{"formula": "HfTa3Nb4", "sg": "I41/amd", "xc": "PET-OMat-S (machine-learned potential)", "Hill-averaged shear modulus G_H [GPa]": 19.56, "Young's modulus (Voigt–Reuss–Hill average) [GPa]": 56.34, "highest zone-center phonon frequency of the computed cell [cm^-1]": 179.0, "ΔE relative to the P4/mmm configuration [meV per atom]": -1.898, "ν (Hill average)": 0.440, "speed of sound (longitudinal, polycrystalline) [km s⁻¹]": 3.884}
{"formula": "KGaGeO4", "sg": "C2", "xc": "MACE-MPA-0 (machine-learned potential)", "Hill-averaged shear modulus G_H [GPa]": 22.83, "Young's modulus (Voigt–Reuss–Hill average) [GPa]": 59.09, "highest zone-center phonon frequency of the computed cell [cm^-1]": 829.5, "relative energy vs. the I4̄ ordering with 100% heteroatomic pairs [meV per atom]": 26.18, "ν (Hill average)": 0.294, "speed of sound (longitudinal, polycrystalline) [km s⁻¹]": 4.795}
{"formula": "TiCrNi6", "sg": "Pmm2", "xc": "PET-OMat-S (machine-learned potential)", "Hill-averaged shear modulus G_H [GPa]": 88.46, "Young's modulus (Voigt–Reuss–Hill average) [GPa]": 230.4, "highest zone-center phonon frequency of the computed cell [cm^-1]": 289.5, "ν (Hill average)": 0.302, "speed of sound (longitudinal, polycrystalline) [km s⁻¹]": 6.127, "polycrystalline transverse sound velocity [km s⁻¹]": 3.260}
{"formula": "hexagonal BaHOBr", "sg": "P6₃mc, No. 186", "case": "in the unit cell of SrHOBr", "xc": "GGA-PBEsol", "Hill-averaged shear modulus G_H [GPa]": 11.27, "Young's modulus (Voigt–Reuss–Hill average) [GPa]": 31.73, "c11 [GPa]": 69.22, "c12 [GPa]": 55.89, "c13 [GPa]": 41.69}
{"formula": "triclinic CaCuAuSn₂", "sg": "P1̄, No. 2", "xc": "SevenNet-0 (machine-learned potential)", "Hill-averaged shear modulus G_H [GPa]": 9.50, "Young's modulus (Voigt–Reuss–Hill average) [GPa]": 26.99, "highest zone-center phonon frequency of the computed cell [cm^-1]": 196.4, "ΔE relative to the P2/c configuration [meV per atom]": -3.183, "ν (Hill average)": 0.420, "speed of sound (longitudinal, polycrystalline) [km s⁻¹]": 2.994}
{"formula": "monoclinic Na₆H₄ClF", "sg": "C2/m, No. 12", "xc": "GGA-PBEsol", "Hill-averaged shear modulus G_H [GPa]": 17.45, "Young's modulus (Voigt–Reuss–Hill average) [GPa]": 42.60, "ν (Hill average)": 0.221, "speed of sound (longitudinal, polycrystalline) [km s⁻¹]": 5.209, "polycrystalline transverse sound velocity [km s⁻¹]": 3.119}
{"formula": "cubic Lu₃PbC", "sg": "Pm3̄m, No. 221", "xc": "PET-OMat-S (machine-learned potential)", "Hill-averaged shear modulus G_H [GPa]": 64.04, "Young's modulus (Voigt–Reuss–Hill average) [GPa]": 153.8, "c11 [GPa]": 185.4, "c12 [GPa]": 35.65, "c44 [GPa]": 57.70, "ν (Hill average)": 0.201}
{"formula": "trigonal Mg₂Cd₂SSe₃", "sg": "P3m1, No. 156", "xc": "MACE-MPA-0 (machine-learned potential)", "Hill-averaged shear modulus G_H [GPa]": 15.46, "Young's modulus (Voigt–Reuss–Hill average) [GPa]": 41.47, "c11 [GPa]": 65.52, "c12 [GPa]": 37.07, "c13 [GPa]": 28.37, "c33 [GPa]": 73.58}
{"formula": "orthorhombic La₄NbSe₂S", "sg": "Fmmm, No. 69", "xc": "SevenNet-l3i5 (machine-learned potential)", "Hill-averaged shear modulus G_H [GPa]": 15.35, "Young's modulus (Voigt–Reuss–Hill average) [GPa]": 41.68, "ν (Hill average)": 0.357, "speed of sound (longitudinal, polycrystalline) [km s⁻¹]": 3.314, "polycrystalline transverse sound velocity [km s⁻¹]": 1.561, "θ_D^el [K]": 173.0}
{"formula": "rhombohedral Pb₂La₂ZnW₂O₁₂", "sg": "R3̄, No. 148", "xc": "CHGNet 0.3.0 (machine-learned potential)", "Hill-averaged shear modulus G_H [GPa]": 25.82, "Young's modulus (Voigt–Reuss–Hill average) [GPa]": 68.99, "c11 [GPa]": 131.4, "c12 [GPa]": 86.73, "c13 [GPa]": 40.06, "c33 [GPa]": 79.13}
{"formula": "orthorhombic Li₈ZrSnO₈", "sg": "Amm2, No. 38", "xc": "MACE-MPA-0 (machine-learned potential)", "Hill-averaged shear modulus G_H [GPa]": 39.63, "Young's modulus (Voigt–Reuss–Hill average) [GPa]": 101.5, "ν (Hill average)": 0.281, "speed of sound (longitudinal, polycrystalline) [km s⁻¹]": 6.313, "polycrystalline transverse sound velocity [km s⁻¹]": 3.484, "θ_D^el [K]": 517.9}
{"formula": "orthorhombic MoAl₂SbO₈", "sg": "Cmmm, No. 65", "xc": "PET-OMat-S (machine-learned potential)", "remark": "not the ground state", "Hill-averaged shear modulus G_H [GPa]": 117.5, "Young's modulus (Voigt–Reuss–Hill average) [GPa]": 295.4, "ν (Hill average)": 0.257, "speed of sound (longitudinal, polycrystalline) [km s⁻¹]": 8.240, "polycrystalline transverse sound velocity [km s⁻¹]": 4.710, "θ_D^el [K]": 712.8}